Simulation summary

HSE06 predicts that Mn2FeSn3 [Cmmm] (remark: doubtful) has an energy of formation of -0.01 eV per atom. r2SCAN predicts that orthorhombic Hf4 Ni1 Zn1 [Cmmm] has a density of states within about 0.2 eV of the Fermi level of 0.539 states/eV per atom. GAM gives Ta2Nb2As5P3 [P1] an energy of formation of -0.19 eV per atom. HSE06 gives B1 InN (+1.5% uniaxial strain along [110]) a lowest optical phonon at the zone centre (negative if imaginary) of 251.0 cm⁻¹. EAM (force field) predicts that monoclinic Ag4 Au1 Cu1 [C2/m] (remark: without LO-TO splitting) has a top optical phonon of 186 cm⁻¹. As measured, Mg2GeO4 (spinel, Fd-3m) has a refractive index of 1.768 (at 589 nm). r²SCAN+D3(BJ)-ATM gives Mg2GeO4 [I-42d] a mean electronic relative permittivity of 2.849, a long-wavelength refractive index (mean over directions) of 1.688 and a birefringence (extraordinary less ordinary index) of -0.013. r²SCAN+SOC gives hexagonal In2 Ir1 Mg4 Pt1 [P-6m2] an energy of formation of -0.48 eV per atom. r2SCAN gives tetragonal Ba1 Ga3 Mg1 [I-4m2] a resistivity at 300 K of 33.6 μΩ cm. SCAN predicts that tetragonal Ca1 Ge1 Ni1 Si2 [I4mm] has a density of states within about 0.2 eV of the Fermi level of 0.267 states/eV per atom. PET-MAD-S 1.6 (machine-learned potential) predicts that rhombohedral Al1 Cs1 H1 Sb1 [R3m] has an elastic constant C44 of 16.59 GPa, a Poisson's ratio (Hill average) of 0.232, a longitudinal speed of sound in a polycrystal of 3.534 km/s, a transverse speed of sound in a polycrystal of 2.088 km/s and an elastic Debye temperature of 223.2 K. HSE06 predicts that tetragonal Sn1 Ti1 Zn2 [P4/mmm] has an energy of formation of -0.21 eV per atom. SevenNet-l3i5 (machine-learned potential) predicts that rhombohedral Al3 B1 Ga1 P5 [R3m] has a volume of 18.9 Å³ per atom. PBEsol gives hexagonal Ir1 Ni1 Ta1 [P6_3/mmc] an elastic constant C33 of 584.5 GPa, an elastic constant C44 of 84.05 GPa, a Drude plasma energy (mean over directions) of 2.894 eV, a Drude plasma energy (in the basal plane) of 2.502 eV, a Drude plasma energy (along c) of 3.553 eV and a resistivity times mean free path, ρλ (mean over directions) of 28.34 10⁻¹⁶ Ω m². r²SCAN+D3(BJ) predicts that monoclinic In1 Na2 O4 Y1 [P2/m] (on the lattice of Na2YBiO4) has a lowest optical phonon at the zone centre (negative if imaginary) of 97.57 cm⁻¹, a mean electronic relative permittivity of 3.595 and a long-wavelength refractive index (mean over directions) of 1.896. HSE06 predicts that Sr2Bi2O7 [Imma] (-1.6% uniaxial strain along [001]) has a lowest optical phonon at the zone centre (negative if imaginary) of 55.13 cm⁻¹. PBEsol+D3(BJ) gives tetragonal Cs1 K1 Te1 [P4_2/mmc] a hole mass (harmonic mean over directions) of 1.520 m_e. PBEsol predicts that MgSc2Zn [P4mm] has a volume of 20.5 Å³ per atom. optB88-vdW gives hexagonal N5 Ti2 W3 [P-6m2] a density of states within about 0.2 eV of the Fermi level of 0.305 states/eV per atom. PET-OMat-S (machine-learned potential) predicts that monoclinic Ba3 Bi2 Sb2 Sr1 Zn2 [Pm] has a lowest optical phonon at the zone centre (negative if imaginary) of 33.05 cm⁻¹. In the lab, BN (F-43m) shows a band gap of 6.0 eV (cubic). HSE06 gives BN [F-43m] a computed band gap of 5.80 eV. HISS gives tetragonal Fe2 Ni1 Pt5 [I4/mmm] (-3.6% biaxial strain in the (001) plane) a density of states within about 0.2 eV of the Fermi level of 0.300 states/eV per atom, a spin polarisation near the Fermi level of 9.83 %, a largest spin moment on one atom of 3.583 μB, an energy relative to the unstrained cell of 34.84 meV/atom and a mean in-plane stress, positive in tension of -11.78 GPa. HISS predicts that monoclinic Ga1 N4 Sc2 Y1 [C2/m] has a lowest optical phonon at the zone centre (negative if imaginary) of -102.3 cm⁻¹. HISS predicts that epsilon-CoSi has a computed band gap of 0.00 eV. HSE06 gives tetragonal N5 Sc1 Y4 [I4/m] (on the lattice of ScIn4N5) a computed smallest direct gap of 1.137 eV. HSE06 predicts that tetragonal Li2 O4 Si1 Sr1 [I-42m] has an energy of formation of -2.79 eV per atom. MACE-MPA-0 (machine-learned potential) predicts that rhombohedral Ag1 Au2 Si1 [R-3m] (remark: doubtful: it relaxed to a cell whose proportions differ from the given one's by over 8%) has a volume of 17.9 Å³ per atom. PET-MAD-S 1.6 (machine-learned potential) gives tetragonal Ca1 O8 V2 Zr1 [I-4m2] a lowest optical phonon at the zone centre (negative if imaginary) of 80.99 cm⁻¹, a mean lattice thermal conductivity at 300 K of 6.315 W/(m K), a lattice thermal conductivity across the c axis at 300 K of 5.017 W/(m K), a lattice thermal conductivity along the c axis at 300 K of 8.911 W/(m K) and a mean lattice thermal conductivity at 300 K with a single isotope of each element of 6.340 W/(m K). PBEsol gives hexagonal B4 Hf1 Sc1 [P6/mmm] (2 + 2 superlattice) a resistivity from phonons at 300 K (in the basal plane) of 9.504 μΩ cm, a resistivity from phonons at 300 K (along c) of 16.45 μΩ cm and an electrons' mean free path at 300 K of 16.21 nm. WC gives rhombohedral Ge3 Si5 [R3m] (+1.6% uniaxial strain along [0001]) a computed smallest direct gap of 0.731 eV. LDA predicts that monoclinic Ge1 Pb1 Se8 Sn2 [P2/m] (+4.5% shear strain between [100] and [010]) has a computed band gap of 0.00 eV. PBEsol predicts that monoclinic Ir1 O4 Tl4 [C2/m] has a net moment of 0.25 μB per atom. r²SCAN50 gives K2RhO2F [P-3m1] a computed smallest direct gap of 7.577 eV.